Q: What does r2SCAN give for TeSe$_3$O$_8$ (C2, no. 5) (remark: doubtful: the cell and its end members may not have kept one structure)?
A: The TeO$_2$–SeO$_2$ mixing energy (P41212 endmembers as reference) is -10.84 meV per atom.